{"compound": "hexagonal SnSrNa2O4", "space_group": "P-6m2, hexagonal", "system": "-1.6% [0001] uniaxial strain", "method": "GW (G0W0 from PBE)", "computed E_gap [eV]": 1.8}